First-principles data

r2SCAN+rVV10 predicts that the reaction [C2H5O]* + MoF6 → F* + [C2H5O]MoF5 at a full inhibitor layer of ethanol (bound by EtOH → C2H5O* + ½ H2; 6.7 per nm²) on clean W(110) (1.48 nm² supercell) (remark: not checked against measurements; the top may be a constrained point on the way into the layer) has an energy of the transition state with respect to the separated reactants of -0.71 eV.
rev-vdW-DF2//r2SCAN+rVV10 gives the reaction [C2H3O2]* + Ru(acac)3 → acac* + [C2H3O2]Ru(acac)2* (Ru(acac)3 = tris(acetylacetonato)ruthenium) at a full inhibitor layer of acetic acid (bound by AcOH → C2H3O2* + ½ H2; 7.6 per nm²) on clean Ru(0001) (1.57 nm² supercell) (remark: not checked against measurements; a structure isn't fully relaxed; a surface atom is drawn up, over an unknown barrier; from a constrained structure, not a true saddle; its electronic state is in doubt) an energy of the transition state with respect to the separated reactants of 5.99 eV and a transition-state energy relative to the adsorbed state of 6.56 eV.
ωB97M-V//r2SCAN+rVV10 predicts that the reaction O-H* + Hf(NEtMe)4 → O-Hf(NEtMe)3* + HNEtMe (Hf(NEtMe)4 = tetrakis(ethylmethylamido)hafnium) on OH-terminated amorphous HfO<sub>2</sub> (6.7 OH nm⁻²) (1.19 nm² supercell) (remark: r2SCAN+rVV10 missed its lab check on barriers; one patch of a glass that a learned potential made) has an energy of the transition state with respect to the separated reactants of -2.25 eV.
rev-vdW-DF2//r2SCAN+rVV10 predicts that the reaction Ru(tmm)(CO)3 → Ru(tmm)(CO)2* + CO* (Ru(tmm)(CO)3 = tricarbonyl(trimethylenemethane)ruthenium) at a full inhibitor layer of 1-octanethiol (bound by OctSH → C8H17S* + ½ H2; 5.6 per nm²), less one molecule per cell, on clean TiN(100) (1.78 nm² supercell) (remark: not checked against measurements; a higher saddle may lie on the way; from a constrained structure, not a true saddle; the reference layer relaxed to a lower form) has an energy of the transition state with respect to the separated reactants of 2.42 eV and a transition-state energy difference between the inhibited and uninhibited surfaces (inhibited − uninhibited, each at its best site) of 2.72 eV.
r2SCAN+rVV10 gives the reaction HfCl4 → HfCl3* + Cl* at a full inhibitor layer of benzoic acid (bound by PhCOOH → C7H5O2* + ½ H2; 5.4 per nm²), less one molecule per cell, on clean Cu(111) (1.48 nm² supercell) (remark: not checked against measurements; the inhibitors move aside, over an unknown barrier; the top may be a constrained point on the way into the layer) an energy of the transition state with respect to the separated reactants of 0.64 eV and a transition-state energy difference between the inhibited and uninhibited surfaces (inhibited − uninhibited, each at its best site) of 1.75 eV.
optB88-vdW//r2SCAN+rVV10 gives the reaction O-H* + Cu(dmap)2 → O-Cu(dmap)* + Hdmap (Cu(dmap)2 = bis(1-dimethylamino-2-propoxo)copper) at a full inhibitor layer of (dimethylamino)trimethylsilane (bound by SiMe3(NMe2) + H* → SiC3H9* + C2H7N; 2.8 per nm²), less one molecule per cell, on OH-terminated amorphous SiO<sub>2</sub> (4.1 OH nm⁻²) (1.45 nm² supercell) (remark: not checked against measurements; an unconfirmed saddle; one patch of a glass that a learned potential made; the slab has a lower form) an energy of the transition state with respect to the separated reactants of -0.46 eV and a transition-state energy relative to the adsorbed state of 0.97 eV.